CsLiTiF₆ (#60) | r²SCAN | number of electrons in occupied 5p states per Cs atom 6.0 | occupied Cs 5p band centre relative to the VBM -3.61 eV | number of electrons in occupied 3d states per Ti atom 1.7 | occupied Ti 3d band centre relative to the VBM -2.41 eV | number of electrons in occupied 2p states per F atom 5.6 | occupied F 2p band centre relative to the VBM -1.24 eV